1. MoLaSr2O6 in C2/m: r2SCAN+U mh* (∥ b) 5.3 m0, hole effective mass at 13 degrees from the crystallographic c direction 5.3 m0, effective mass of holes at 13° to the bc-plane normal 26 m0